Simulation summary

Crystal; Functional; Electronic DOS in a window of about ±0.4 eV centered on the Fermi energy [states/eV per atom]
delta-Cr; N12; 0.923